Computed values

formula; symmetry; functional; lowest zone-center optical phonon frequency (negative if imaginary) [cm^-1]
Sc₆Se₅; No. 12; PET-MAD-S 1.6 (machine-learned potential); 81.11
Pb₃CdTe₄; No. 215; GFN1-xTB (tight binding); -26.36
Ir₃RuS₈; No. 148; SevenNet-0 (machine-learned potential); 53.02
Ag2SnSSe2; Cmc21; PET-MAD-S 1.6 (machine-learned potential); 22.49